Simulation summary

Compound & Symmetry & Method & Enthalpy of formation [eV atom⁻¹] \\
\hline
Ta4Ti4SrBa3Na4O24 & R3m, rhombohedral & r2SCAN+rVV10 & -3.2 \\
Ti3S4 & P63/m, hexagonal & GGA-PBEsol & -1.6 \\
HfInN2 & R-3m, rhombohedral & r²SCAN & -0.8 \\
Bi5Sn2In5 & C2/m, monoclinic & r2SCAN+rVV10 & 0.1 \\
AuHgTe5 & R3m, rhombohedral & r2SCAN+rVV10 & 0.0 \\
HgSb2 & P-3m1, trigonal & r2SCAN+rVV10 & 0.0 \\
RuWTa2 & Fm-3m, cubic & r²SCAN & -0.3 \\
SnThS & P4/nmm, tetragonal & r2SCAN+rVV10 & -1.5 \\
GeSiTe & Cmcm, orthorhombic & r2SCAN+D4 & 0.0 \\
Ni3Zn4Ge4 & P-43m & r²SCAN & -0.1 \\
ReLaCs2N4 & Pmn21, orthorhombic & r²SCAN & -0.8 \\
PbSrSeS & P4/mmm, tetragonal & r2SCAN+rVV10 & -1.6 \\
TaNbMo2C2N2 & Pmm2 & r²SCAN & -0.7 \\
Sc2Au2SnSi & R3m & r²SCAN & -0.8 \\
ZnMgSrSb2 & P3m1, trigonal & r²SCAN & -0.8 \\
Rb3CuO2F2 & Cmcm & r2SCAN+rVV10 & -2.0 \\